Calculated properties

hexagonal LuCuO2 [P6_3/mmc, no. 194], -0.5% biaxial strain in the (10-10) plane; optB88-vdW; E_strain 0.582 meV per atom; mean biaxial stress (tension positive) -1.286 GPa
orthorhombic ordered Ga0.5Al0.5P0.25As0.75 [Fmm2, no. 42], -0.75% biaxial strain in the (001) plane; OFR2; E_strain 0.971 meV per atom; mean biaxial stress (tension positive) -0.938 GPa
trigonal Hf2N2S [P-3m1, no. 164], +0.75% uniaxial strain along [0001]; r²SCAN; E_strain 0.576 meV per atom; longitudinal stress in uniaxial tension (+) or compression (−) 1.830 GPa
hexagonal BaMgOPo [P6_3mc, no. 186], +3% biaxial strain in the (0001) plane, other dimensions held; r²SCAN; E_strain 15.37 meV per atom; mean biaxial stress (tension positive) 2.691 GPa
fluorite calcium fluoride, +3% biaxial strain in the (110) plane; PBEsol; E_strain 10.21 meV per atom; mean biaxial stress (tension positive) 3.937 GPa
Si3GeSn2 [I-4m2], +3% biaxial strain in the (001) plane; GFN1-xTB (tight binding); E_strain 11.30 meV per atom; mean biaxial stress (tension positive) 2.257 GPa
tetragonal Ga3NAs2 [I-4m2, no. 119], +1.5% biaxial strain in the (001) plane, other dimensions held; PBEsol; E_strain 5.181 meV per atom; mean biaxial stress (tension positive) 2.956 GPa
hcp Ru [P63/mmc], +3% uniaxial strain along [11-20], other dimensions held; GFN1-xTB (tight binding); E_strain 15.18 meV per atom; longitudinal stress in uniaxial tension (+) or compression (−) 10.28 GPa
orthorhombic InAl2P3 [Imm2, no. 44], +1.2% biaxial strain in the (001) plane; r²SCAN; E_strain 2.386 meV per atom; mean biaxial stress (tension positive) 1.440 GPa
Ge3Si [R3m], +2% biaxial strain in the (0001) plane; LDA; E_strain 9.490 meV per atom; mean biaxial stress (tension positive) 3.330 GPa
tetragonal Na2Bi2O2SSe [P4mm, no. 99], +1.5% uniaxial strain along [001], other dimensions held; BLYP; E_strain 0.966 meV per atom; longitudinal stress in uniaxial tension (+) or compression (−) 1.180 GPa
orthorhombic RuPtO4 [Cmmm, no. 65], +2.4% biaxial strain in the (001) plane; HISS; E_strain 17.98 meV per atom; mean biaxial stress (tension positive) 11.27 GPa
MnGaGe [P4/nmm], -1.6% uniaxial strain along [100]; MACE-MPA-0 (machine-learned potential); E_strain 1.482 meV per atom; longitudinal stress in uniaxial tension (+) or compression (−) -1.976 GPa
orthorhombic ordered Rb0.5Li0.5Br [Immm, no. 71], +0.75% uniaxial strain along [100]; PBEsol; E_strain 0.121 meV per atom; longitudinal stress in uniaxial tension (+) or compression (−) 0.169 GPa
trigonal Pb2SnSTe2 [P3m1, no. 156], +1.6% biaxial strain in the (0001) plane; r²SCAN; E_strain 3.322 meV per atom; mean biaxial stress (tension positive) 1.053 GPa
tetragonal K2HgSiSe4 [I-42m, no. 121], -2.4% uniaxial strain along [001]; LDA; E_strain 3.532 meV per atom; longitudinal stress in uniaxial tension (+) or compression (−) -1.722 GPa
InGa2P3 [Cmc21], -1.2% biaxial strain in the (100) plane; GFN1-xTB (tight binding); E_strain 3.012 meV per atom; mean biaxial stress (tension positive) -1.724 GPa
triclinic BaAg2GeSSe3 [P1, no. 1], +2% uniaxial strain along [100]; PET-OMat-S (machine-learned potential); E_strain 1.234 meV per atom; longitudinal stress in uniaxial tension (+) or compression (−) 0.699 GPa
rhombohedral ordered Zr0.25Ti0.75Te2 [R-3m, no. 166], -0.5% uniaxial strain along [1-100]; rVV10; E_strain 0.071 meV per atom; longitudinal stress in uniaxial tension (+) or compression (−) -0.285 GPa
monoclinic ordered InSb0.75P0.25 [Cm, no. 8], +1% uniaxial strain along [001]; SevenNet-l3i5 (machine-learned potential); E_strain 0.454 meV per atom; longitudinal stress in uniaxial tension (+) or compression (−) 0.440 GPa
monoclinic ordered Rb0.5Cs0.25K0.25AgS [C2/m, no. 12], +2% biaxial strain in the (100) plane; PBEsol; E_strain 7.235 meV per atom; mean biaxial stress (tension positive) 2.116 GPa
tetragonal LaAgOSe [P4/nmm, no. 129], -2% uniaxial strain along [001]; r2SCAN+D3(BJ)-ATM; E_strain 1.554 meV per atom; longitudinal stress in uniaxial tension (+) or compression (−) -1.242 GPa
monoclinic ordered In0.8Al0.2Sb0.6P0.4 [Cm, no. 8], +0.5% biaxial strain in the (001) plane; r2SCAN+D4; E_strain 0.389 meV per atom; mean biaxial stress (tension positive) 0.419 GPa
aluminum arsenide (AlAs), +1.5% biaxial strain in the (110) plane, other dimensions held; PBEsol; E_strain 5.387 meV per atom; mean biaxial stress (tension positive) 2.464 GPa
cubic PbTiF6 [Fm-3m, no. 225], +3% uniaxial strain along [001], other dimensions held; MACE-MPA-0+D3(BJ) (machine-learned potential); E_strain 6.134 meV per atom; longitudinal stress in uniaxial tension (+) or compression (−) 2.833 GPa
K2TlCl3 [Immm], +1% biaxial strain in the (100) plane; r²SCAN; E_strain 0.655 meV per atom; mean biaxial stress (tension positive) 0.325 GPa
tetragonal lead dioxide (PbO2) [I4_1/amd, no. 141], -3% biaxial strain in the (100) plane; r²SCAN; E_strain 20.61 meV per atom; mean biaxial stress (tension positive) -7.301 GPa
rhombohedral potassium niobate [R3m, no. 160], +2% biaxial strain in the (11-20) plane, other dimensions held; PBEsol; E_strain 8.821 meV per atom; mean biaxial stress (tension positive) 5.083 GPa
orthorhombic ordered Ge0.25Si0.75 [Pmmn, no. 59], -1.5% biaxial strain in the (001) plane; MACE-MPA-0 (machine-learned potential); E_strain 3.602 meV per atom; mean biaxial stress (tension positive) -1.853 GPa
hcp aluminum, +1.6% uniaxial strain along [0001]; HSE06 (remark: doubtful); E_strain 1.952 meV per atom
monoclinic ordered Cd0.5Hg0.5Se0.25S0.5Te0.25 [Pm, no. 6], -1% uniaxial strain along [010]; PBEsol; E_strain 0.388 meV per atom; longitudinal stress in uniaxial tension (+) or compression (−) -0.442 GPa
monoclinic CdSbP [C2, no. 5], +1% uniaxial strain along [100]; LDA; E_strain 0.446 meV per atom; longitudinal stress in uniaxial tension (+) or compression (−) 0.555 GPa